First-principles data

When the recoil ejection of Pt from the surface of clean Pt(111) surface (10.52 eV recoil of the topmost Pt atom (9 Pt-Pt bonds to the surface) at 25° to the outward normal, random open azimuth, 0.80 nm² supercell, 0 K, one trajectory) is calculated with r2SCAN molecular dynamics, the magnetization integrated over the atomic spheres of the Pt at 19.34 fs is 0.19 Bohr magnetons, the magnetization integrated over the atomic spheres of the Pt at 37.03 fs is 0.22 Bohr magnetons, the magnetization integrated over the atomic spheres of the Pt at 55.63 fs is 0.34 Bohr magnetons, the magnetization integrated over the atomic spheres of the Pt at 75.39 fs is 0.48 Bohr magnetons, the magnetization integrated over the atomic spheres of the Pt at 100.47 fs is 0.84 Bohr magnetons and the magnetization integrated over the atomic spheres of the Pt at 128.18 fs is 1.01 Bohr magnetons.